DFT results

compound  space group  system  method  remark  result
RbMg₄P₂Bi  No. 123  -  MVS  -  harmonic mean of the directional hole effective masses 0.512 m_e
Ti5InAl4  P4/mmm  -  rev-vdW-DF2  -  formation energy per atom -0.36 eV atom⁻¹
MnIr2Al3  P4/mmm  -  r2SCAN  doubtful  lowest optical-branch frequency at the BZ center (negative for an imaginary mode) 92.19 1/cm
Sn₂GeSi  No. 156  -  r2SCAN  -  volume per atom 27.9 A^3/atom
RbZnP (rubidium zinc phosphide)  No. 194  -  PBEsol  doubtful  low-frequency dielectric constant 12.1
CuAs (copper arsenide)  No. 164  -  PBEsol  -  ρ0λ within the basal plane 9.354 10⁻¹⁶ Ω m²; ρλ figure of merit for c-axis transport 17.90 10⁻¹⁶ Ω m²
Rh-Sn compound RhSn₂  No. 225  +2% (001) biaxial strain, out-of-plane dimension fixed  N12  without LO-TO splitting  highest Γ-point phonon frequency 149 1/cm
ZnY₂O₄ (zinc yttrium oxide)  No. 227  -  HSE06  -  theoretical electronic band gap 4.28 eV